Simulation summary

the reaction EtCpH* → (EtCp)* + H* on Co(0001), EtCpH: 1-ethylcyclopentadiene
functional: r²SCAN+rVV10//rev-vdW-DF2
remark: not checked against measurements
reaction energy E_rxn, non-interacting separate adsorbates: -0.59 eV

elementary step Ru(cyclo[CCH2CH2CHCHCH2CH2CH])(ads) → Ru(ads) + cyclo[CCH2CH2CHCHCH2CH2CH](ads) on the Ru(0001) surface
functional: RPBE//rev-vdW-DF2
remark: this method puts whole depositions too far uphill
reaction energy E_rxn, non-interacting separate adsorbates: 0.38 eV

cyclo[CH(SiH3)CHCHCHCH]* → Cp(ads) + SiH3* on the Ni/Si-terminated (111) surface of NiSi
functional: r²SCAN+rVV10//rev-vdW-DF2
remark: not checked against measurements
reaction energy E_rxn, non-interacting separate adsorbates: -0.89 eV

amorphous SiO2 with 4.1 OH per nm², reaction [C4H10O3P]* + Ru(dmbd)(CO)3 → [C4H10O3P]Ru(dmbd)(CO)2* + CO (Ru(dmbd)(CO)3 = tricarbonyl(2,3-dimethylbutadiene)ruthenium) at a full inhibitor layer of butylphosphonic acid (bound by BuPO3H2 + OH* → PC4H10O3* + H2O; 3.4 per nm²), less one molecule per cell,, 1.45 nm² cell
functional: rev-vdW-DF2//r²SCAN+rVV10
remark: not checked against measurements; one patch of a glass that a learned potential made; the reference layer relaxed to a lower form; the slab has a lower form
E(adsorbed products) − E(separated reactants): 0.82 eV
ΔEr for non-interacting reactants going to non-interacting products: 1.02 eV

reaction Mo(CH2CHCH2)Cp(CO)* → Mo(CH2CHCH2)(CO)* + (Cp)* on Mo(321)
functional: optB88-vdW//rev-vdW-DF2
remark: this method puts whole depositions too far uphill
reaction energy E_rxn, non-interacting separate adsorbates: -0.85 eV

surface reaction cyclo[CH(O)CH2CH2CHCHCH](ads) → cyclo[CH(O)CH2CHCHCHCH](ads) + H(ads) on Rh(111)
functional: rev-vdW-DF2
remark: not checked against measurements
reaction energy E_rxn, non-interacting separate adsorbates: -0.17 eV

the reaction SiI3CH2CHCH2* → SiI2CH2CHCH2* + I* on Co/Si-terminated CoSi(100)
functional: r²SCAN+rVV10//rev-vdW-DF2
remark: not checked against measurements; a pose with a barely broken bond is lower; the slab's lower magnetic state isn't used
reaction energy E_rxn, non-interacting separate adsorbates: -1.53 eV

a-HfO2 (6.7 OH/nm²), reaction O-H* + HfCp2Cl2 → O-Hf(C5H5)2Cl* + HCl (HfCp2Cl2 = dichlorobis(cyclopentadienyl)hafnium) at a full inhibitor layer of butanethiol (bound by BuSH + OH* → C4H9S* + H2O; 3.3 per nm²), 1.19 nm² surface unit cell
functional: ωB97M-V//r²SCAN+rVV10
remark: not checked against measurements; a surface atom is drawn up, over an unknown barrier; one patch of a glass that a learned potential made
ΔEr for non-interacting reactants going to non-interacting products: 1.22 eV

CH2C* dissociation to CHC* + H* at the (110) surface of tungsten
functional: rev-vdW-DF2
remark: not checked against measurements
reaction energy E_rxn, non-interacting separate adsorbates: -1.12 eV

the reaction CH3N* → CH2N* + H* on Al-terminated Al3Ti(110)
functional: optB88-vdW//rev-vdW-DF2
remark: not checked against measurements
reaction energy E_rxn, non-interacting separate adsorbates: 0.59 eV

SiH2N(CH3)2(ads) → N(CH3)2(ads) + SiH2(ads) on Mo3Si(110) with Si termination
functional: RPBE//rev-vdW-DF2
remark: not checked against measurements
reaction energy E_rxn, non-interacting separate adsorbates: 0.32 eV

vitreous Al2O3, reaction Al-O + H2S → Al-SH + H-O of one molecule with one Al-O bond, one bond chosen for a low-lying TS, d(Al–O) = 1.77 Å, ∠Al–O–Al = 91° and 138° from this bond, 4 O on the attacked Al, 3 Al on the leaving O
functional: PBE0-D3(BJ) on r²SCAN+rVV10 geometries
remark: the same calculation in r2SCAN+rVV10 missed its lab check on reaction energies; a learned potential made the glass; other bonds change too; the search is unsure in glasses with a metal; the attacked bond doesn't fully break
ΔEr with respect to the isolated gas molecule and the empty glass host (exothermic if < 0): 0.14 eV

bare C54-TiSi2(001), reaction RuCpEt(CO)2 → C9H9O2Ru* + H* (by C-H scission; RuCpEt(CO)2 = dicarbonyl(cyclopentadienyl)(ethyl)ruthenium), 1.57 nm² cell
functional: rev-vdW-DF2//r²SCAN+rVV10
remark: not checked against measurements; the product is barely a minimum; the slab has a lower form
E(adsorbed products) − E(separated reactants): -1.84 eV

surface reaction cyclo[CCCH2CH2CCCH2CH2](ads) → cyclo[CCCH2CH2CCCH2CH](ads) + H(ads) on Ir(211)
functional: r²SCAN+rVV10//rev-vdW-DF2
remark: not checked against measurements
reaction energy E_rxn, non-interacting separate adsorbates: -0.56 eV

CH2OH* → HCHO* + H* step on the Ni-terminated δ-Ni2Si(100) slab (axes b < a < c)
functional: RPBE//rev-vdW-DF2
remark: not checked against measurements
reaction energy E_rxn, non-interacting separate adsorbates: -0.05 eV

bare TiN(100), reaction acetone → C3H5O* + H* (by C-H scission, with the H going to the surface's N), 1.16 nm² cell
functional: rev-vdW-DF2//r²SCAN+rVV10
remark: not checked against measurements
ΔE_rxn (separated reactants → adsorbed products, surface annealed): -0.57 eV

CHCHNH* → CHCHN* + H* on Al/Ni-terminated NiAl(110)
functional: RPBE//rev-vdW-DF2
remark: not checked against measurements
reaction energy E_rxn, non-interacting separate adsorbates: 0.45 eV

amorphous Si3N4, surface groups: 4.3 NH2/nm² + 4.3 NH/nm², reaction N-H* + GeCl4 → N-GeCl3* + HCl, 1.16 nm² surface unit cell
functional: optB88-vdW//r²SCAN+rVV10
remark: not checked against measurements; its edge-sharing tetrahedra may be unusually reactive; one patch of a glass that a learned potential made; the adsorbed by-product has given its proton to another atom; the slab has a lower form
E(adsorbed products) − E(separated reactants): -0.53 eV
desorption energy of the gaseous by-product: 0.37 eV

*AlH2Cl → *AlH2 + *Cl on RuAl(100) (Al-terminated)
functional: r²SCAN+rVV10//rev-vdW-DF2
remark: this method puts whole depositions too far uphill
reaction energy E_rxn, non-interacting separate adsorbates: 0.49 eV

*SiH3N(CH3)2 → *SiH2N(CH3)2 + *H on NbSi2(10-12) (Si-terminated)
functional: RPBE//rev-vdW-DF2
remark: not checked against measurements
reaction energy E_rxn, non-interacting separate adsorbates: -0.49 eV

amorphous SiC:H with a hydrogen content of 42 at.% (simulation cell Si40C44H60), reaction Si-C + NH3 → Si-NH2 + H-C of one molecule with one Si-C bond, at one typical 1.91 Å bond of the attacked SiC4 unit, leaving-group C attached to 1 H and 3 Si, its other bonds at 107°, 111° and 115° to this one
functional: PBE0-D3(BJ) on r²SCAN+rVV10 geometries
remark: the same calculation in r2SCAN+rVV10 missed its lab check on reaction energies; the glass is a bond-switching model; other bonds change too
ΔEr with respect to the isolated gas molecule and the empty glass host (exothermic if < 0): 2.46 eV

the reaction Mo(NH2)(CO)3* → Mo(NH)(CO)3* + H* on Mo/N-terminated β-Mo2N(001)
functional: rev-vdW-DF2
remark: this method puts whole depositions too far uphill
reaction energy E_rxn, non-interacting separate adsorbates: -0.12 eV

*CHC → *C2 + *H on TaSi2(10-12) (Si-terminated)
functional: RPBE//rev-vdW-DF2
remark: not checked against measurements
reaction energy E_rxn, non-interacting separate adsorbates: 0.87 eV